First-principles data

r²SCAN+D4 run on orthorhombic Sr2Bi2O5 (Pnma, no. 62) finished: volume = 18.7 Å3/atom